According to ωB97M-V//ωB97X-D3(BJ), the reactant complex of the gas-phase ligand exchange Cu(hfac)(cod) + BH3 → CuH(cod) + BH2OC(CF3)(CHC(CF3)(O)) (singlet; cod: 1,5-cyclooctadiene, hfac: hexafluoroacetylacetonate) (remark: not checked against measurements) has a H$_{rel}$ (298 K, separated reactants as zero) of -60.7 kJ mol⁻¹.

According to ωB97M-V//ωB97X-D3(BJ), the reactant complex of the gas-phase silylation IrCl3 + SiHCl3 → Ir(SiCl3)Cl2 + HCl (triplet) (remark: not checked against measurements; strong spin-orbit coupling is left out) has a H$_{rel}$ (298 K, separated reactants as zero) of -81.5 kJ mol⁻¹.

According to PBE0-D3(BJ)//ωB97X-D3(BJ), the product complex of the gas-phase protolysis W((CH3)3CN)2(N(CH3)2)2 + N2H4 → W((CH3)3CN)2(N(CH3)2)(NH2NH) + HN(CH3)2 (total electron spin 0) (remark: not checked against measurements) has a H$_{rel}$ (298 K, separated reactants as zero) of -34.7 kJ mol⁻¹.

At the PW6B95-D3(BJ)//ωB97X-D3(BJ) level, the reactant complex of the gas-phase reaction Ti(N(CH3)2)4 + SiH3NHSiH3 → Ti(N(SiH3)2)(N(CH3)2)3 + HN(CH3)2 (singlet; second reactant: a molecular model of an imide bridge; surface modeled: silicon nitride) (remark: not checked against measurements) shows a H$_{rel}$ (298 K, separated reactants as zero) of -29.2 kJ mol⁻¹.

According to PBE0-D3(BJ)//ωB97X-D3(BJ), the product complex of the gas-phase ligand exchange In(CH3)Cl2 + Al(CH3)3 → In(CH3)2Cl + Al(CH3)2Cl (singlet) (remark: not checked against measurements) has a H$_{rel}$ (298 K, separated reactants as zero) of -176.9 kJ mol⁻¹.

According to r2SCAN-D4//ωB97X-D3(BJ), the product complex of the gas-phase abstraction Cu(iPr-amd) + O → Cu(CH3CH(CH2)NC(CH3)NCH(CH3)CH3) + OH (triplet; iPr-amd: N,N'-diisopropylacetamidinate) (remark: not checked against measurements) has a H$_{rel}$ (298 K, separated reactants as zero) of -354.0 kJ mol⁻¹.

At the ωB97M-V//ωB97X-D3(BJ) level, the product-complex minimum on the gas-phase potential energy surface for the protolysis Rh(CH$_{2}$CHCH$_{2}$)$_{3}$ + CH$_{3}$SH → Rh(CH$_{2}$CHCH$_{2}$)$_{2}$(CH$_{3}$S) + CH$_{3}$CHCH$_{2}$ (total electron spin 0) (remark: not checked against measurements) shows a H$_{rel}$ (298 K, separated reactants as zero) of -61.2 kJ mol⁻¹.

At the PW6B95-D3(BJ)//ωB97X-D3(BJ) level, an intermediate of the gas-phase ligand exchange Sc(Me-amd)Cp2 + AlCl3 → Sc(Me-amd)CpCl + AlCpCl2 (singlet, with both the old and the new bonds; Me-amd: N,N'-dimethylacetamidinate) (remark: not checked against measurements) shows a H$_{rel}$ (298 K, separated reactants as zero) of -89.4 kJ mol⁻¹.

According to PBE0-D3(BJ)//ωB97X-D3(BJ), an intermediate species in the vapor-phase ligand exchange of Rh(C$_{2}$H$_{5}$)$_{2}$Cl with Zn(C$_{2}$H$_{5}$)$_{2}$ producing Rh(C$_{2}$H$_{5}$)$_{3}$ and Zn(C$_{2}$H$_{5}$)Cl (singlet state, off-pathway, with both old and new bonds present) (remark: not checked against measurements) has a H$_{rel}$ (298 K, separated reactants as zero) of -75.4 kJ mol⁻¹.

At the PBE0-D3(BJ)//ωB97X-D3(BJ) level, the initial complex formed between InF$_{3}$ and CH$_{3}$SH in the gas phase before protolytic cleavage to In(CH$_{3}$S)F$_{2}$ and HF (total electron spin 0) (remark: not checked against measurements) shows a H$_{rel}$ (298 K, separated reactants as zero) of -105.6 kJ mol⁻¹.

According to ωB97M-V//ωB97X-D3(BJ), the reactant complex (RC) for the ligand-exchange reaction WH$_{3}$Cl$_{2}$ + BH$_{3}$ → WH$_{4}$Cl + BH$_{2}$Cl in the gas phase (spin multiplicity 2) (remark: not checked against measurements; a structure keeps a stray imaginary mode; strong spin-orbit coupling is left out) has a H$_{rel}$ (298 K, separated reactants as zero) of -144.1 kJ mol⁻¹.

At the PBE0-D3(BJ)//ωB97X-D3(BJ) level, the reactant complex (RC) for the ligand-exchange reaction Ga(CH$_{3}$)$_{3}$ + SiCl(CH$_{3}$)$_{3}$ → Ga(CH$_{3}$)$_{2}$Cl + Si(CH$_{3}$)$_{4}$ in the gas phase (total electron spin 0) (remark: not checked against measurements) shows a H$_{rel}$ (298 K, separated reactants as zero) of -26.0 kJ mol⁻¹.

At the PBE0-D3(BJ)//ωB97X-D3(BJ) level, the reactant complex of the gas-phase ligand exchange SnHCl + AlH3 → SnH2 + AlH2Cl (singlet) (remark: not checked against measurements) shows a H$_{rel}$ (298 K, separated reactants as zero) of -141.9 kJ mol⁻¹.

According to ωB97M-V//ωB97X-D3(BJ), the initial complex formed between AlH(CH$_{3}$)$_{2}$ and CH$_{3}$CH$_{2}$OH in the gas phase before protolytic cleavage to Al(CH$_{3}$CH$_{2}$O)(CH$_{3}$)$_{2}$ and H$_{2}$ (total electron spin 0) (remark: not checked against measurements) has a H$_{rel}$ (298 K, separated reactants as zero) of -86.6 kJ mol⁻¹.

At the PBE0-D3(BJ)//ωB97X-D3(BJ) level, the initial complex formed between Nb(CH$_{3}$O)$_{5}$ and N$_{2}$H$_{4}$ in the gas phase before protolytic cleavage to Nb(NH$_{2}$NH)(CH$_{3}$O)$_{4}$ and CH$_{3}$OH (total electron spin 0) (remark: not checked against measurements) shows a H$_{rel}$ (298 K, separated reactants as zero) of -68.9 kJ mol⁻¹.

At the r2SCAN-D4//ωB97X-D3(BJ) level, an intermediate of the gas-phase ligand exchange CoCp2 + Al(CH3)3 → Co(CH3)Cp + Al(CH3)2Cp (doublet, both the original and the newly formed bonds present) (remark: not checked against measurements) shows a H$_{rel}$ (298 K, separated reactants as zero) of 13.5 kJ mol⁻¹.

At the ωB97M-V//ωB97X-D3(BJ) level, an intermediate of the gas-phase ligand exchange Ti(N(CH3)2)4 + SiH2Cl2 → TiH(N(CH3)2)3 + SiHCl2N(CH3)2 (on the singlet surface, new bonds made with the old ones still present) (remark: not checked against measurements) shows a H$_{rel}$ (298 K, separated reactants as zero) of -12.6 kJ mol⁻¹.

According to PBE0-D3(BJ)//ωB97X-D3(BJ), the reactant complex of the gas-phase abstraction Rh(EtCp)(CO)2 + O → Rh(cyclo[C(CH2CH2)CHCHCHCH])(CO)2 + OH (triplet state) (remark: not checked against measurements) has a H$_{rel}$ (298 K, separated reactants as zero) of -59.4 kJ mol⁻¹.

At the ωB97M-V//ωB97X-D3(BJ) level, the reactant complex of the gas-phase protolysis Ti(N(CH3)2)3Cp + CH3OH → Ti(N(CH3)2)3(CH3O) + CpH (total electron spin 0) (remark: not checked against measurements) shows a H$_{rel}$ (298 K, separated reactants as zero) of -30.6 kJ mol⁻¹.

According to ωB97M-V//ωB97X-D3(BJ), the post-reaction adduct of the gas-phase exchange reaction ZrCl$_{4}$ + Al(N(CH$_{3}$)$_{2}$)3 → Zr(N(CH$_{3}$)$_{2}$)Cl$_{3}$ + Al(N(CH$_{3}$)$_{2}$)2Cl (total electron spin 0) (remark: not checked against measurements) has a H$_{rel}$ (298 K, separated reactants as zero) of -197.5 kJ mol⁻¹.

At the ωB97M-V//ωB97X-D3(BJ) level, the reactant complex of the gas-phase ligand exchange SiF2(CH3)2 + Al(CH3)3 → SiF(CH3)3 + Al(CH3)2F (singlet) (remark: not checked against measurements) shows a H$_{rel}$ (298 K, separated reactants as zero) of -41.8 kJ mol⁻¹.

According to r2SCAN-D4//ωB97X-D3(BJ), the reactant complex of the gas-phase insertion RhCl(PF3)2 + SiCl2 → Rh(SiCl3)(PF3)2 (singlet) (remark: not checked against measurements) has a H$_{rel}$ (298 K, separated reactants as zero) of -134.0 kJ mol⁻¹.

According to r2SCAN-D4//ωB97X-D3(BJ), the exit-channel complex of the gas-phase SiH$_{2}$I$_{2}$ + In(CH$_{3}$)$_{3}$ → SiHI$_{2}$CH$_{3}$ + InH(CH$_{3}$)$_{2}$ ligand exchange (total electron spin 0) (remark: not checked against measurements) has a H$_{rel}$ (298 K, separated reactants as zero) of -63.2 kJ mol⁻¹.

At the PW6B95-D3(BJ)//ωB97X-D3(BJ) level, the reactant complex of the gas-phase ligand exchange MoH2(EtCp)2 + AlH3 → MoH3(EtCp) + AlH2(EtCp) (total electron spin 0) (remark: not checked against measurements) shows a H$_{rel}$ (298 K, separated reactants as zero) of -111.3 kJ mol⁻¹.

At the ωB97M-V//ωB97X-D3(BJ) level, the reactant complex of the gas-phase abstraction Rh(EtCp)(CO)2 + H → Rh(cyclo[C(CH2CH2)CHCHCHCH])(CO)2 + H2 (spin multiplicity 2) (remark: not checked against measurements) shows a H$_{rel}$ (298 K, separated reactants as zero) of -106.9 kJ mol⁻¹.

At the r2SCAN-D4//ωB97X-D3(BJ) level, an intermediate of the gas-phase ligand exchange Mo(CH2CHCH2)Cp(CO)2 + AlI3 → MoCpI(CO)2 + Al(CH2CHCH2)I2 (on the singlet surface, new bonds made with the old ones still present) (remark: not checked against measurements) shows a H$_{rel}$ (298 K, separated reactants as zero) of -25.8 kJ mol⁻¹.

At the PBE0-D3(BJ)//ωB97X-D3(BJ) level, the reactant complex of the gas-phase protolysis Nb((CH3)3CN)(N(CH3)2)3 + (CH3)2NNH2 → Nb(CH3N(CH3)NH)((CH3)3CN)(N(CH3)2)2 + HN(CH3)2 (total electron spin 0) (remark: not checked against measurements) shows a H$_{rel}$ (298 K, separated reactants as zero) of -32.4 kJ mol⁻¹.

At the PBE0-D3(BJ)//ωB97X-D3(BJ) level, the reactant complex (RC) for the ligand-exchange reaction HfI$_{4}$ + In(CH$_{3}$)$_{3}$ → Hf(CH$_{3}$)I$_{3}$ + In(CH$_{3}$)$_{2}$I in the gas phase (total electron spin 0) (remark: not checked against measurements) shows a H$_{rel}$ (298 K, separated reactants as zero) of -37.3 kJ mol⁻¹.

At the ωB97M-V//ωB97X-D3(BJ) level, the product complex of the gas-phase abstraction Pt(CH3)2(cod) + O → Pt(cyclo[CH2CH2CHCHCH2CHCHCH])(CH3)2 + OH (triplet; cod: 1,5-cyclooctadiene) (remark: not checked against measurements) shows a H$_{rel}$ (298 K, separated reactants as zero) of -131.5 kJ mol⁻¹.

At the ωB97M-V//ωB97X-D3(BJ) level, the reactant complex (RC) for the ligand-exchange reaction NbH$_{2}$F$_{3}$ + AlH$_{3}$ → NbH$_{3}$F$_{2}$ + AlH$_{2}$F in the gas phase (total electron spin 0) (remark: not checked against measurements) shows a H$_{rel}$ (298 K, separated reactants as zero) of -128.2 kJ mol⁻¹.

According to r2SCAN-D4//ωB97X-D3(BJ), an intermediate of the gas-phase reaction Ru(C2H5)Cp(CO)2 + Si(NH2)4 → Ru(C2H5)(NH2)(CO)2 + Si(NH2)3(cyclo[CHCHCHCHCH]) (singlet, with both the old and the new bonds; second reactant: a molecular model of an amino group; surface modeled: silicon nitride) (remark: not checked against measurements) has a H$_{rel}$ (298 K, separated reactants as zero) of 76.6 kJ mol⁻¹.

At the ωB97M-V//ωB97X-D3(BJ) level, an intermediate species in the vapor-phase ligand exchange of RuHCl(CO)$_{3}$ with BH$_{3}$ producing RuH$_{2}$(CO)$_{3}$ and BH$_{2}$Cl (on the singlet surface, new bonds made with the old ones still present) (remark: not checked against measurements) shows a H$_{rel}$ (298 K, separated reactants as zero) of -153.8 kJ mol⁻¹.